DFT results

## trigonal Li6PN (space group P-3m1), m/n superlattice, m = 2, n = 2
PBEsol results
electron effective mass: 0.30 m₀

## rhombohedral Pb4CdS4Se (space group R3m)
PBEsol results
electron effective mass: 0.14 m₀

## tetragonal Ba4CaBi2O2 (space group P4/mmm)
MS1 results
remark: doubtful: the gap is so narrow that the bands may be inverted
electron effective mass: 0.11 m₀

## orthorhombic BaTeBr (space group Immm)
r²SCAN results
remark: doubtful
electron effective mass: 0.23 m₀

## trigonal ZrTiS2Se2 (space group P3m1)
r2SCAN+rVV10 results
electron effective mass: 1.04 m₀

## orthorhombic Mg2GeO4 (space group Imma)
PBEsol results
electron effective mass: 0.32 m₀

## LiZrNO (space group P-6m2)
TASK results
electron effective mass: 0.49 m₀

## Sr2YBiO6 (space group C2/m)
r2SCAN+D3(BJ) results
electron effective mass: 0.52 m₀